PBEsol on HSE06 geometries run on α-quartz GeO2 (P3121), Y on Ge's site next to a vacancy of O, charge 0, spin 1/2, about C1 symmetry, nucleus: Ge with 3 O at 1.77 to 1.82 Å, with the most spin (remark: this charge is never the stable one; the isotropic part lacks core polarization) finished: ⁷³Ge isotropic HF parameter a = -638 MHz, ⁷³Ge axial hyperfine parameter b (defined by A∥ = a + 2b) = -17.6 MHz
DD-PBE0 on HSE06 geometries run on β-trisilicon tetranitride (P6_3/m), germanium-on-silicon substitution next to a germanium-on-silicon substitution, charge -1, spin 1/2, about C1 symmetry, nucleus: Ge with 4 N at 1.81 to 1.83 Å, part of the defect, 3.2 Å from the atom with the most spin (remark: this charge is never the stable one; the isotropic part lacks core polarization) finished: ⁷³Ge isotropic HF parameter a = 0.01 MHz, ⁷³Ge axial hyperfine parameter b (defined by A∥ = a + 2b) = -0.15 MHz
r2SCAN on HSE06 geometries run on α-germanium, substitutional ruthenium dopant, at the measured lattice, charge -1, spin 1/2, about C3v symmetry, nucleus: Ge with 4 Ge at 2.45 Å, 4.08 Å from the atom with the most spin, mean of 3 alike (remark: sensitive to the k-mesh; rough, as it's sensitive to the k-mesh; the isotropic part lacks core polarization) finished: ⁷³Ge isotropic HF parameter a = -43.4 MHz, ⁷³Ge axial hyperfine parameter b (defined by A∥ = a + 2b) = -1.36 MHz
PBEsol on HSE06 geometries run on cubic magnesium monoxide (MgO) (Fm-3m), germanium-on-magnesium substitution, charge +1, spin 1/2, about Oh symmetry, nucleus: Ge with 6 O at 2.07 to 2.11 Å, part of the defect and with the most spin (remark: this charge is never the stable one; the isotropic part lacks core polarization) finished: ⁷³Ge isotropic HF parameter a = -1317 MHz, ⁷³Ge axial hyperfine parameter b (defined by A∥ = a + 2b) = 0.00 MHz